Within HSE06+D3, Mo5 S36 Se6 W4 [P3, No. 143] is found to have a calculated band gap Eg of 2.31 eV. Within DFT (r2SCAN), Al2 As4 Ge1 Zn1 [Cmc2₁, No. 36] is found to have a shear modulus of 43 GPa and a Young's modulus of 108 GPa. Br1 Cd1 P1 Zn1 [Pna2₁, No. 33] was studied in hybrid DFT (HSE06), where its calculated band gap Eg equals 2.42 eV. calcite-type YbBO₃ was studied in DFT (r2SCAN), where its mass per unit volume equals 6.75 g/cm³ and its crystal binding energy relative to isolated atoms equals 6.46 eV/atom. a (001)-oriented Cu2 Pd2 Y5 surface [I4/mmm, No. 139] was studied in DFT (r2SCAN), where its work function φ equals 3.44 eV. Y₂Zr₂O₇ pyrochlore was studied in r²SCAN+rVV10, where its shear modulus equals 98 GPa and its Young's modulus equals 248 GPa. Ca1 O1 [P6₃/mmc, No. 194] was studied in HSEsol, where its E_f equals -3.00 eV/atom. Measurements on Ca1 O1 (Fm-3m) find a formation enthalpy of -635.09 kJ/mol. Within DFT (r2SCAN), CaBe2Ge2-type ThCo₂P₂ (remark: the magnetic order is undecided) is found to have a largest local moment of 0.91 μ_B, a saturation magnetization of 0.00 T, an unsigned degree of spin polarisation at EF of 0.00 % and an energy advantage of parallel spin alignment over the best alternative arrangement of -1 meV per magnetic atom. K1 O12 Ta2 Te2 Tl1 [Imm2, No. 44] was studied in hybrid DFT (HSE06), where its mean atomic volume equals 15.0 Å^3/atom. Mg4Fe8(SO4)7(SeO4)F8 [P1] was studied in r²SCAN+U, where its E_f equals -1.98 eV/atom. Within DFT (r2SCAN), Ge1 O12 Sr4 Ti3 [P4/mnc, No. 128] is found to have an ionisation energy of a hydrogen-like donor of 0.9 meV, an orbit radius of a donor electron in the hydrogenic model of 45.4 Å and an ε_static (point-charge screening) of 180.9. Within DFT (r2SCAN), corundum-type Co₂O₃ is found to have a shear modulus of 170 GPa and a Young's modulus of 424 GPa. CdZnSi2N4 [Pc] was studied in hybrid DFT (HSE06), where its calculated band gap Eg equals 3.59 eV. Within RPBE, the (100) surface of GaTi4Se4S4 [F-43m] is found to have an O adsorption energy (RPBE) of 0.22 eV, a ΔE_CO* (RPBE) of -0.42 eV and an O adsorption energy minus CO adsorption energy (RPBE) of 0.64 eV. Within DFT (r2SCAN), Co1 Cu1 Li4 Ni2 Sn4 [P2₁/m, No. 11] is found to have a largest local moment of 1.50 μ_B, a saturation magnetization of 0.00 T, an unsigned degree of spin polarisation at EF of 0.00 % and an energy advantage of parallel spin alignment over the best alternative arrangement of -11 meV per magnetic atom. Cs1 Ga3 Te3 Zr3 [Immm, No. 71] was studied in r²SCAN+rVV10, where its shear modulus equals 26 GPa and its Young's modulus equals 65 GPa. Within DFT (r2SCAN), Ca1 Cu3 O12 Pt2 Ru2 [Pmmn, No. 59] is found to have a largest local moment of 1.04 μ_B, a saturation magnetization of 0.17 T, an unsigned degree of spin polarisation at EF of 99 % and an energy advantage of parallel spin alignment over the best alternative arrangement of -15 meV per magnetic atom. Within hybrid DFT (HSE06), In6 O12 W1 [R3̄, No. 148] is found to have a calculated band gap Eg of 3.70 eV. Mg2 O4 Pd1 [Imma, No. 74] was studied in DFT (r2SCAN), where its magnetic moment per atom equals 0.00 μ_B/atom. Within r²SCAN+rVV10, Cs1 Sb4 Te1 Ti3 [P6/mmm, No. 191] is found to have a compression modulus of 32 GPa. C2 Sn2 Ta1 Zr2 [P3̄m1, No. 164] was studied in DFT (r2SCAN), where its calculated band gap Eg equals 0.00 eV. Fe3GaB4 [Pmmm] was studied in DFT (r2SCAN), where its largest local moment equals 2.30 μ_B, its saturation magnetization equals 0.92 T, its unsigned degree of spin polarisation at EF equals 2 % and its energy advantage of parallel spin alignment over the best alternative arrangement equals 19 meV per magnetic atom. a (011)-oriented Hf1 Sr2 Te4 surface [Pbam, No. 55] was studied in r²SCAN+rVV10, where its E_surf equals 0.52 J m⁻². Within DFT (r2SCAN), B4 Re3 [P6₃/mmc, No. 194] is found to have a compression modulus of 353 GPa.